RbTa(PO<sub>4</sub>)<sub>2</sub> in C2/m was studied in r²SCAN, where its mean atomic volume equals 15.8 Å^3/atom.
Within HSE, RbZrF5 in P4/mmm is found to have a net spin moment of 0.00 Bohr magnetons per atom.
Within r²SCAN, Rh<sub>2</sub>TlGa in P6<sub>3</sub>/mmc is found to have a shear modulus μ of 44 GPa and a modulus of elasticity of 121 GPa.
Within r2SCAN+rVV10, half-Heusler LiInSn is found to have a net spin moment of 0.00 Bohr magnetons per atom.
Within r²SCAN, Li5Tm3Mg2N6 in P-3m1 (remark: 4f levels left out) is found to have a calculated energy gap of 1.40 eV.
Within r²SCAN, Ag<sub>3</sub>Zn<sub>4</sub>Fe<sub>3</sub>S<sub>10</sub> in Pmm2 is found to have a mean atomic volume of 20.4 Å^3/atom.
BaRh<sub>2</sub>O<sub>4</sub> in P2<sub>1</sub>/m was studied in r²SCAN, where its formation enthalpy equals -1.58 eV atom⁻¹.
cubanite (CuFe2S3) in Pnma was studied in r²SCAN, where its formation enthalpy equals -0.56 eV atom⁻¹.
Within r2SCAN+rVV10, cubic K2SnBr6 in Fm-3m is found to have a formation enthalpy of -1.35 eV atom⁻¹. Measurements on K2SnBr6 (phase not stated) find a formation enthalpy of -1218 kJ/mol, or -1.4026 eV/atom (298 K).
Within r²SCAN, HfMn6Sn6 in P6/mmm is found to have a mean atomic volume of 18.7 Å^3/atom.
La<sub>2</sub>AgInSe<sub>3</sub>S<sub>2</sub> in Cmc2<sub>1</sub> was studied in r2SCAN+rVV10, where its net spin moment equals 0.00 Bohr magnetons per atom.
Ni5Al3Si2 in I4/m was studied in GGA-PBE, where its formation enthalpy equals -0.56 eV atom⁻¹.
Within HSE, K<sub>4</sub>BeN<sub>2</sub> in R-3m is found to have a calculated energy gap of 1.31 eV.
CsBe<sub>2</sub>F<sub>5</sub> in P31m was studied in GGA-PBE, where its formation enthalpy equals -3.19 eV atom⁻¹.
TiMoC2 in P63/mmc was studied in r²SCAN, where its calculated density equals 6.63 g/cm^3, its cohesion energy equals 6.77 eV atom⁻¹ and its DOS(E<sub>F</sub>) equals 0.07 per eV per atom.
Within r2SCAN+rVV10, Na<sub>3</sub>MnO<sub>4</sub> in Pmn2<sub>1</sub> is found to have a calculated density of 2.72 g/cm^3, an energy relative to competing phases of -31 meV atom⁻¹ and a cohesion energy of 4.15 eV atom⁻¹.
Within DD-r2SCANH with spin-orbit coupling, Na<sub>2</sub>Pb<sub>2</sub>O<sub>3</sub> in I2<sub>1</sub>3 is found to have an E<sub>g</sub>^dir − E<sub>g</sub> (DD-r2SCANH) of 0.02 eV.
Cs<sub>2</sub>KIrF<sub>6</sub> in Fm-3m was studied in r²SCAN, where its mean atomic volume equals 18.8 Å^3/atom.
Within r²SCAN, BaAl2O4 in I-4 is found to have a calculated density of 3.80 g/cm^3 and a cohesion energy of 6.21 eV atom⁻¹. Experiment gives BaAl2O4 (P63) a density of 3.99 g/cm³.
Within r²SCAN, ferroelectric CsH<sub>2</sub>PO<sub>4</sub> is found to have a r2SCAN electronic dielectric constant of 2.31.
Within r2SCAN+rVV10, RaBa<sub>2</sub>Br<sub>6</sub> in I4/mmm is found to have a net spin moment of 0.00 Bohr magnetons per atom.
BaCaThO4 in Pmc21 was studied in r²SCAN, where its net spin moment equals 0.00 Bohr magnetons per atom.
LaIrIn<sub>5</sub> in P4/mmm was studied in r²SCAN, where its bulk modulus B<sub>0</sub> equals 77 GPa.
Within r2SCAN+rVV10, EuBeSi in P6<sub>3</sub>/mmc is found to have a formation enthalpy of -0.48 eV atom⁻¹.
Tl<sub>2</sub>C<sub>15</sub>F<sub>2</sub> in P1 was studied in r2SCAN+rVV10, where its calculated V(dE_g/dV) equals -0.88 eV, its band gap pressure coefficient equals 32.1 meV per GPa and its calculated change in the minimum direct gap per unit volumetric strain equals -0.92 eV.
Cs<sub>2</sub>TlInF<sub>6</sub> in Fm-3m was studied in HSE, where its calculated energy gap equals 5.23 eV.
Lu<sub>2</sub>BeO<sub>4</sub> in P2<sub>1</sub> was studied in r²SCAN, where its calculated E<sub>g</sub>^dir equals 5.19 eV.
La2Bi4O6Te3 in C2/m was studied in r2SCAN+rVV10, where its net spin moment equals 0.00 Bohr magnetons per atom.
Li3GdBr6 in C2/m was studied in GGA-PBE, where its mean atomic volume equals 27.8 Å^3/atom.
Within HSE, CuAu-ordered GaAlAs<sub>2</sub> in P-4m2 is found to have a calculated energy gap of 1.84 eV.
Within r²SCAN, CaIrO<sub>4</sub> in Fdd2 is found to have a net spin moment of 0.00 Bohr magnetons per atom.
Na3Ni5O10Br2 in Cm was studied in r2SCAN+rVV10, where its largest site-resolved magnetic moment equals 0.79 Bohr magnetons, its spontaneous magnetization equals 0.00 T and its energy gain of the FM state over the most stable alternative spin configuration equals -2 meV per magnetic atom.